CaLa2ZrO6 (R-3), (10-10) surface, 5.2 Å film; r2SCAN+D3(BJ)-ATM; ionization potential: 4.98 eV
Ta2NbMoCo12 (#5), neutral Co vacancy (V_Co) (site 3 of 6), supercell of 32 atoms; hybrid DFT (HSE06); electronic density of states near the Fermi level (within about 0.4 eV): 0.473 states/eV per atom
Sc3Ru2Co (Cmmm), (010) surface, 13.3 Å film; BEEF-vdW; work function Φ: 4.33 eV
InAl3P3Sb (#6); MACE-MPA-0+D3(BJ) (machine-learned potential); bulk modulus B: 83 GPa
Ti3MoCo2Cu2 (P4mm), neutral Co vacancy, 32-atom cell; DFT (r2SCAN); electronic density of states near the Fermi level (within about 0.4 eV): 0.655 states/eV per atom
Y4Po3Te (#221); r2SCAN+SOC; volume: 31.2 Å^3/atom
HfZr3S6 (#12); DFT (PBEsol); bulk modulus B: 87 GPa
Ta5Ru3 (110) (#123), film 6.7 angstroms in thickness; DFT (PBEsol); E_surf: 2.66 J/m^2
UCrO4 (001) (#14), film 8.0 angstroms in thickness; hybrid DFT (HSE06) (remark: doubtful: it includes the strain energy of another functional's geometry); E_surf: 1.03 J/m^2
HfZr2NbN4 (#119); DFT (PBEsol); electronic density of states near the Fermi level (within about 0.4 eV): 0.384 states/eV per atom
Zr3Pt3ZnAl2 (010) (#38), film 18.3 angstroms in thickness; r2SCAN+SOC; electronic density of states near the Fermi level (within about 0.2 eV): 0.556 states/eV per atom
HoCd2 (#191); r2SCAN+SOC; electronic density of states near the Fermi level (within about 0.2 eV): 1.192 states/eV per atom; largest atomic spin magnetic moment: 3.702 μ_B; max. abs. orbital moment on a single atom: 1.222 μ_B
TaNbWMo (110) (#99), film 4.5 angstroms in thickness; TM (remark: doubtful: it includes the strain energy of another functional's geometry); E_surf: 3.25 J/m^2
AuAg2InSn (Fmm2); vdW-DF3-opt2; electronic density of states near the Fermi level (within about 0.4 eV): 0.369 states/eV per atom
La6CuSe5 (010) (#12), film 6.4 angstroms in thickness; hybrid DFT (HSE06); work function Φ: 2.71 eV
Mg2NF (001) (#141), film 5.0 angstroms in thickness; WC; ionization potential: 3.88 eV